DFT results

## stannite-type CuMn2InSe4 in I-42m
TASK results
largest spin moment on one atom: 4.431 μB

## Ni2O3 (nickel sesquioxide) in Cmcm
AM05 results
density of states within about 0.2 eV of the Fermi level: 0.519 states/eV per atom
spin polarisation near the Fermi level: -16.51 %
largest spin moment on one atom: 1.345 μB

## Mg3YTe4 in Cmmm
SCAN results
density of states within about 0.2 eV of the Fermi level: 0.359 states/eV per atom

## Sr2SH2 in P-3m1
DFT-r2SCAN results
mean electron effective mass: 0.61 electron masses

## VCo2Al in P4/mmm
DFT-PBEsol results
net magnetic moment: 0.49 μB per atom
observed: VCo2Al (L2_1/B2, Fm-3m): saturation moment per atom = 0.412 μB (partial B2 disorder)

## Pb3Mg2S5 in R3m
r²SCAN+rVV10 results
formation energy: -1.04 eV per atom

## BiZnSbO in P4/nmm
DFT-PBEsol results
density of states within about 0.2 eV of the Fermi level: 0.207 states/eV per atom

## Fe3PtNi12 in P4/mmm
DFT-PBEsol results
net magnetic moment: 1.01 μB per atom